{"formula": "MgAl10O16", "sg": "R3m", "xc": "diffusion Monte Carlo on cohesion (with LDA's fixed nodes)", "DMC cohesive energy [eV/atom]": 6.35}
{"formula": "Be1 P2 Si1", "sg": "I4̄2d", "xc": "diffusion Monte Carlo on cohesion (with LDA's fixed nodes)", "DMC cohesive energy [eV/atom]": 4.18}
{"formula": "Ba2 C3 Mg1 O9", "sg": "P31c", "xc": "diffusion Monte Carlo on cohesion (with LDA's fixed nodes)", "DMC cohesive energy [eV/atom]": 5.89}
{"formula": "γ-dicalcium silicate", "xc": "diffusion Monte Carlo on cohesion (with LDA's fixed nodes)", "DMC cohesive energy [eV/atom]": 6.15}
{"formula": "SrC₄H₄O₆·H₂O", "sg": "P2₁", "xc": "diffusion Monte Carlo on cohesion (with LDA's fixed nodes)", "DMC cohesive energy [eV/atom]": 4.85}
{"formula": "BaIBr (barium bromoiodide)", "sg": "Pnma", "xc": "diffusion Monte Carlo on cohesion (with LDA's fixed nodes)", "DMC cohesive energy [eV/atom]": 4.07}
{"formula": "Ca2Si5N8", "sg": "Cc", "xc": "diffusion Monte Carlo on cohesion (with LDA's fixed nodes)", "DMC cohesive energy [eV/atom]": 5.807}